- Mg3ZnO4 (space group P-6m2), +1.5% biaxial strain in the (0001) plane, other dimensions held: r2SCAN meta-GGA mean nearest-neighbor separation 2.037 Å, shortest Mg–neighbor distance in the first coordination shell 2.037 Å, maximum distance from Mg to its first-shell neighbors 2.110 Å
- ordered In<sub>0.25</sub>Ga<sub>0.75</sub>Sb (space group P-43m): GGA-PBEsol volume per atom 30.1 A^3/atom
- ordered Hf<sub>0.5</sub>Ti<sub>0.5</sub>O<sub>2</sub> (space group I-4m2): GGA-PBEsol volume per atom 12.6 A^3/atom
- MgRh<sub>2</sub>W (space group P4/mmm): PET-OMAD-S (machine-learned potential) lowest q = 0 optical phonon frequency ν<sub>opt</sub> (minus sign if imaginary) 136.6 cm^-1
- FrLuS<sub>2</sub> (space group P6<sub>3</sub>/mmc), same cell size and shape as FrLuSe<sub>2</sub>: HSE06 hybrid DFT theoretical E<sub>gap</sub> 2.88 eV
- NVW (space group P3m1): r2SCAN meta-GGA E<sub>form</sub> -0.49 eV/atom
- MgPt<sub>2</sub>SnSr (space group I-4m2): GAM lowest q = 0 optical phonon frequency ν<sub>opt</sub> (minus sign if imaginary) 72.47 cm^-1
- NH4At (space group P-43m): DD-r2SCANH theoretical E<sub>gap</sub> 4.40 eV